| Formula | Case | Method | Remark | Result |
|---|---|---|---|---|
| AlH3(NMe3) adsorbed on α-cristobalite SiO2(101) with 4.9 single silanols per nm² | coverage 0.61 per nm², intact | RPBE-D3//r2SCAN+rVV10 | the same calculation in r2SCAN+rVV10 missed its lab check | ΔE_ads (negative means binding) -0.79 eV |
| MoF6_ads on molybdenum (110) | - | optB88-vdW//rev-vdW-DF2 | the same calculation in rev-vdW-DF2 missed its lab check; an adsorbed state has a lower form, perhaps behind a barrier | binding energy to the surface (negative if bound) -2.81 eV; formation energy relative to Mo(s), HF(g) and H2(g) -4.68 eV |
| SiPh(OMe)3 adsorbed on Si(100)-(2×1), with one H on each dimer atom | coverage 0.42 per nm², intact | HSE06-D3//r2SCAN+rVV10 | not checked against measurements | ΔE_ads (negative means binding) -0.68 eV |
| W(NtBu)2(NMe2)2 adsorbed on amorphous HfO2 with 6.7 OH per nm² | coverage 0.42 per nm², intact | HSE06-D3//r2SCAN+rVV10 | not checked against measurements; one small patch, and a learned potential made the glass; at best metastable, as a reacted form is lower in r2SCAN+rVV10 | ΔE_ads (negative means binding) -1.77 eV |
| SiMe3(NEt2) adsorbed on Co(0001), with a full layer of H in fcc hollows | coverage 1.19 per nm², intact | vdW-DF2 | not checked against measurements | ΔE_ads (negative means binding) -0.61 eV |
| CH2NH adsorbed on the (010) surface of ScSi with mixed Sc/Si termination (lattice parameters c < a < b) | - | RPBE//rev-vdW-DF2 | the same calculation in rev-vdW-DF2 missed its lab check | binding energy to the surface (negative if bound) -1.14 eV; formation energy relative to CH4(g), NH3(g) and H2(g) 1.31 eV |
| TiI4 adsorbed on the N/Ti-terminated TiN(100) surface | - | optB88-vdW//rev-vdW-DF2 | the same calculation in rev-vdW-DF2 missed its lab check; an adsorbed state has a lower form, perhaps behind a barrier | binding energy to the surface (negative if bound) -2.16 eV; formation energy relative to Ti(s), HI(g) and H2(g) -6.91 eV |
| CHF3 adsorbed on 4H-SiC(0001), with one OH on each top Si atom | coverage 1.02 per nm², intact | RPBE-D3//r2SCAN+rVV10 | not checked against measurements; an idealized termination | ΔE_ads (negative means binding) -0.20 eV |